Calculations on a (1 1 0)-oriented surface of osmium ruthenium arsenide (OsRuAs4) (P2/m) (thickness t = 10.6 Å) with LDA (remark: doubtful: it includes the strain energy of another functional's geometry) yield a surface energy σ of 1.6 J m⁻².
Calculations on chalcopyrite CdSiAs2 (I-42d) with WC yield a V/N of 24 Å^3/atom.
Calculations on rhenium ruthenium boride (Re2RuB2) (P4/mbm) with TPSS yield an average DOS within approximately ±0.4 eV of the Fermi level of 0.568 states/eV per atom.
Calculations on a (11-20)-oriented surface of ScNb intermetallic (P-6m2) (thickness t = 7.7 Å) with PBE yield a calculated energy band gap of 0.0 eV.
With r2SCAN, we obtain for a slab cut parallel to the (110) plane of PtNiZn2 intermetallic (film thickness ca. 9 Å, Miller indices {101} in the underlying tetragonal lattice, Co substitution at the outermost Ni positions) a net spin moment of 0.2 μB per atom.
With PBEsol, we obtain for B1 Ga1 P2 (P3m1) (remark: without LO-TO splitting) a top zone-centre optical mode of 707 cm⁻¹.
With PET-MAD-S 1.6 (machine-learned potential), we obtain for the (001) surface of tetragonal BaO2 (I4/mmm) (3.5 Å film) a surface energy σ of 0.4 J m⁻².
Calculations on PtNiAl2 intermetallic (P2_1) with MACE-MPA-0 (machine-learned potential) yield a formation enthalpy of -0.8 eV per atom.
Calculations on neutral S on the Pb site (SPb) in galena (PbS) (32 atoms per supercell) with PBE yield a total magnetization of the cell of 2 Bohr magnetons and a maximum local spin moment of 0.419 Bohr magnetons.
With rVV10, we obtain for a 2D form of Bi4 Ge1 Sn1 Te8 (C2/m) (2-layer slab) an electron affinity χ of 4.6 eV.
Calculations on C1 O4 Si1 (Cc) with PBE yield a V/N of 12 Å^3/atom.
With optB88-vdW, we obtain for the neutral S vacancy (VS) (site 2 of 4) in Hf2 S2 Se1 Te1 (P3m1) (36 atoms per supercell, pure elements as reference) (remark: doubtful: it includes the strain energy of another functional's geometry) a formation enthalpy of 4.7 eV.
Calculations on indium gallium antimonide (In3GaSb4) (P-43m) with PET-MAD-S 1.6+D3(BJ) (machine-learned potential) yield a bulk elastic modulus of 45 GPa.
With r2SCAN, we obtain for N substituting for C in SnSi3C4 (P-43m) (1 in 16) a ΔE_sub of 0.0 eV.
With HSEsol, we obtain for a (0 0 1)-oriented surface of β-BeO (thickness t = 9.4 Å) a calculated energy band gap of 7.0 eV. In the lab, bulk BeO (P63mc) shows a band gap of 10.5 eV (300 K, average over anisotropy).
With LDA, we obtain for the neutral C vacancy (VC) (site 1 of 2) in C1 N1 Zr2 (P-3m1) (36 atoms per supercell) an average DOS within approximately ±0.4 eV of the Fermi level of 0.273 states/eV per atom.
Calculations on hafnium titanium silicide (HfTiSi4) (P2/c) with PBE yield an average DOS within approximately ±0.4 eV of the Fermi level of 0.333 states/eV per atom.
With BLYP, we obtain for a (0 1 0)-oriented surface of double perovskite MgLa2TiO6 (thickness t = 11.1 Å) a VBM depth below vacuum of 5.6 eV.
Calculations on substitutional Zr on the Ti site (ZrTi) in hafnium titanium nitride (Hf3TiN4) (Pm-3m) (1 out of 4) with PBEsol yield an average DOS within approximately ±0.4 eV of the Fermi level of 0.334 states/eV per atom.
Calculations on a (0001)-oriented surface of C40 TaSi2 (P6_222) (thickness t = 6.6 Å) with PBE yield an average DOS within approximately ±0.2 eV of the Fermi level of 0.863 states/eV per atom.
With PBEsol, we obtain for the neutral O vacancy (VO) (4-fold site) in O4 Si1 Sn1 (Cmmm) (24 atoms per supercell) an average displacement of first-nearest-neighbor atoms away from the defect site of -0.216 Å and a max. displacement of host atoms of 0.824 Å.
Calculations on the neutral O interstitial (O_i) in gray selenium (Se) (27 atoms per supercell) with PBEsol yield a max. displacement of host atoms of 0.360 Å.
With SevenNet-0 (machine-learned potential), we obtain for RuCoNiCu intermetallic (I-4m2) (remark: without LO-TO splitting) a top zone-centre optical mode of 227 cm⁻¹.
With LDA, we obtain for Ge substituting for B in AlBSb2 (R3m) (1 in 7) an average DOS within approximately ±0.4 eV of the Fermi level of 0.131 states/eV per atom.
Calculations on C1 Hf1 N1 Zr1 (P3m1) with PBE yield a unit-cell edge length a of 3.216 Å, a cell length c of 5.538 Å, a ρ of 9.903 g/cm3, a mean nearest-neighbor separation of 2.303 Å and a minimum interatomic distance of 2.297 Å.
Calculations on a neutral Te-on-Bi antisite in a sheet of BiSbTe3 (20-atom cell) with PBE+D3(BJ) yield a calculated widest band gap in the vicinity of the Fermi level of 0.212 eV and a calculated HOMO-LUMO energy gap ΔEHL of 0.000 eV.
With PBEsol, we obtain for a (1 1 0)-oriented surface of diamond (C) (15.1 Å thick hydrogen-passivated film) an electron affinity χ of 0.9 eV.
Calculations on Br4 Cl4 Hf1 Zr1 (P2) with r2SCAN yield a calculated energy band gap of 3.3 eV.
Calculations on a (0 1 0)-oriented surface of titanium oxide (TiO2) (Pnma) (thickness t = 7.5 Å) with PBE yield an electron affinity χ of 4.4 eV. In experiments on TiO2 (phase not stated), the electron affinity is 4.1 eV (from conduction band minimum versus vacuum).
Calculations on a (11-20)-oriented surface of Al2 As1 P1 (R3m) (thickness t = 7.9 Å) with LDA yield an electron affinity χ of 4.4 eV.
Calculations on C2 Si1 Ta1 (P6_3mc) with PBE yield a formation enthalpy of 0.1 eV per atom.
Calculations on Ga substituting for Al in AlVC2 (R3m) (1 in 7) with revPBE (remark: doubtful: it includes the strain energy of another functional's geometry) yield a ΔE_sub of 1.1 eV.